tetragonal PbFe$_2$S$_4$ in I4/m by SevenNet-l3i5 (machine-learned potential) (remark: doubtful: it relaxed to a cell whose proportions differ from the given one's by over 8%) => formation energy from the elements -0.35 eV/atom
tetragonal Lu$_6$Pb$_3$O$_2$ in I4/mmm by LDA => electronic DOS in a window of about ±0.4 eV centered on the Fermi energy 0.464 states/eV per atom, shear modulus (VRH average) 44.68 GPa, polycrystalline Young's modulus (Hill) 114.9 GPa, single-crystal elastic constant C11 156.4 GPa, single-crystal elastic constant C12 70.35 GPa, single-crystal elastic constant C13 46.69 GPa
In5GaS8 in I-4, at 4 GPa by HISS => electronic DOS in a window of about ±0.4 eV centered on the Fermi energy 0.184 states/eV per atom
KNaBa2Br6 in R3 by HSE06 => lowest optical-branch frequency at the BZ center (negative for an imaginary mode) 42.30 cm^-1